Calculated properties

According to MGGAC, CsYSnCl₆ [P312, no. 149] (remark: doubtful) has a hole effective mass (harmonic mean over directions) of 7.715 m₀.

At the MGGAC level, PbGe₃STe₂Se [Cm, no. 8] (remark: doubtful) shows a hole effective mass (harmonic mean over directions) of 0.314 m₀.

At the r2SCAN meta-GGA level, CoPTe [Pca2₁, no. 29] shows a hole effective mass (harmonic mean over directions) of 0.335 m₀.

According to DFT (PBEsol), Zn₄Si₃GeO₁₂ [R3, no. 146] has a hole effective mass (harmonic mean over directions) of 2.092 m₀, a G_VRH of 133.8 GPa, a VRH-averaged elastic modulus E of 338.1 GPa, a maximum zone-centre phonon frequency ω_max of the modelled cell of 799.6 cm⁻¹, an excess enthalpy over a mechanical mixture of R3c ZnGeO₃ and R3c ZnSiO₃ of 6.368 meV per atom and a VRH Poisson's ratio of 0.264.

According to WC, BeAg₂SiSe₄ [I4̄, no. 82] (remark: doubtful) has a hole effective mass (harmonic mean over directions) of 0.769 m₀.

At the LAK level, InAl₂P₂As [Cm, no. 8] shows a hole effective mass (harmonic mean over directions) of 0.336 m₀.

According to mTASK, a two-dimensional crystal of ordered HfS₀.₅Se₁.₅ [Pmn2₁, no. 31] (1 ML) has a hole effective mass (harmonic mean over directions) of 0.234 m₀.

At the rev-vdW-DF2 level, a two-dimensional crystal of CuP₂BiSe₆ [R3̄, no. 148] (2-layer slab) shows a hole effective mass (harmonic mean over directions) of 0.915 m₀.

At the PBEsol+D3(BJ) level, BiSb5SeTe8 [Cm] (remark: doubtful: the gap is so narrow that the bands may be inverted) shows a hole effective mass (harmonic mean over directions) of 0.207 m₀.

At the DFT-LDA level, Na₂PdZnO₄ [P2/m, no. 10] (remark: doubtful: the gap is so narrow that the bands may be inverted) shows a hole effective mass (harmonic mean over directions) of 1.447 m₀.

According to DFT (PBEsol), CsKAs2F8 [C2] (remark: doubtful) has a hole effective mass (harmonic mean over directions) of 7.428 m₀.

According to DFT (PBEsol), InAlGa3P3As2 [Cm] has a hole effective mass (harmonic mean over directions) of 0.179 m₀ and an excess enthalpy over a mechanical mixture of Imm2 InAl₄P₃As₂ and Imm2 InGa₄P₃As₂ of 5.462 meV per atom.

According to r2SCAN meta-GGA, ordered ZnSe₀.₄Te₀.₆ [Imm2, no. 44] has a hole effective mass (harmonic mean over directions) of 0.385 m₀.

According to r2SCAN+D4, SrSiAs₂O₈ [C2/m, no. 12] (remark: doubtful) has a hole effective mass (harmonic mean over directions) of 1.996 m₀.

According to DFT (PBEsol), Cd₃Zn₂S₃Te₂ [I4̄m2, no. 119] has a hole effective mass (harmonic mean over directions) of 0.210 m₀, a G_VRH of 19.56 GPa, a VRH-averaged elastic modulus E of 52.58 GPa, an elastic stiffness c11 of 89.58 GPa and an elastic stiffness c12 of 31.20 GPa.

According to DFT (PBEsol), InGa₅Al₂P₂As₆ [Fmm2, no. 42] has a hole effective mass (harmonic mean over directions) of 0.134 m₀ and an excess enthalpy over a mechanical mixture of Pmm2 In₃AlPAs₃ and Pmm2 Ga₃AlPAs₃ of 7.129 meV per atom.

At the r2SCAN meta-GGA level, CaMgTi₂O₆ [Pmn2₁, no. 31] shows a hole effective mass (harmonic mean over directions) of 0.883 m₀.

According to r2SCAN+D3(BJ), a two-dimensional crystal of BiSbS₂I₂ [Pmn2₁, no. 31] (2-layer slab) (remark: doubtful) has a hole effective mass (harmonic mean over directions) of 0.774 m₀.

At the DFT-LDA level, ZnAg₂SiS₄ [Fmm2, no. 42] (remark: doubtful) shows a hole effective mass (harmonic mean over directions) of 0.973 m₀.

At the r2SCAN meta-GGA level, ScIn₂Ga₂N₅ [Cm, no. 8] (remark: doubtful) shows a hole effective mass (harmonic mean over directions) of 0.543 m₀.

According to DFT-LDA, Cd₃Zn₂SeTe₄ [R3m, no. 160] (remark: doubtful: the gap is so narrow that the bands may be inverted) has a hole effective mass (harmonic mean over directions) of 0.095 m₀.

At the rSCAN level, InNO₂ [P3₁21, no. 152] shows a hole effective mass (harmonic mean over directions) of 0.806 m₀.

According to DFT (PBEsol), CsRbK₂Ca₄Sb₄ [I4mm, no. 107] (remark: doubtful) has a hole effective mass (harmonic mean over directions) of 2.594 m₀.

At the r2SCAN meta-GGA level, Cs₂K₃NaI₆ [Cm, no. 8] shows a hole effective mass (harmonic mean over directions) of 1.326 m₀ and an excess enthalpy over a mechanical mixture of P3̄m1 CsK₂I₃ and P3̄m1 CsNa₂I₃ of 5.634 meV per atom.

At the r2SCAN meta-GGA level, Cs₃Ag₃P₂ [R3̄m, no. 166] shows a hole effective mass (harmonic mean over directions) of 1.073 m₀, a G_VRH of 8.12 GPa, a VRH-averaged elastic modulus E of 21.78 GPa, an elastic stiffness c11 of 34.41 GPa, an elastic stiffness c12 of 12.06 GPa and an elastic stiffness c13 of 18.51 GPa.

According to r2SCAN meta-GGA, Cs₅AuAs₂ [R3̄m, no. 166] has a hole effective mass (harmonic mean over directions) of 0.774 m₀, a G_VRH of 6.15 GPa, a VRH-averaged elastic modulus E of 16.48 GPa, an elastic stiffness c11 of 29.66 GPa, an elastic stiffness c12 of 15.26 GPa and an elastic stiffness c13 of 6.14 GPa.

At the r2SCAN meta-GGA level, RbLi₂AcBi₂ [P3̄m1, no. 164] shows a hole effective mass (harmonic mean over directions) of 0.236 m₀.

At the DFT (PBEsol) level, Rb₃TlTa₂S₂Br₁₀ [Pmm2, no. 25] (remark: doubtful) shows a hole effective mass (harmonic mean over directions) of 1.176 m₀.

At the rVV10 level, LaTlI [P3̄m1, no. 164] shows a hole effective mass (harmonic mean over directions) of 0.469 m₀, a G_VRH of 13.14 GPa, a VRH-averaged elastic modulus E of 33.87 GPa, an elastic stiffness c11 of 58.77 GPa and an elastic stiffness c12 of 21.03 GPa.

At the DFT (PBEsol) level, Mg2AgAlSe4 [I-42m] (remark: doubtful) shows a hole effective mass (harmonic mean over directions) of 0.541 m₀.

At the DFT (PBEsol) level, YSc₂Al₃N₆ [P2/m, no. 10] shows a hole effective mass (harmonic mean over directions) of 0.298 m₀.

At the r2SCAN+rVV10 level, a two-dimensional crystal of SrInBF₆ [P1, no. 1] (2-layer slab) (remark: doubtful) shows a hole effective mass (harmonic mean over directions) of 2.846 m₀.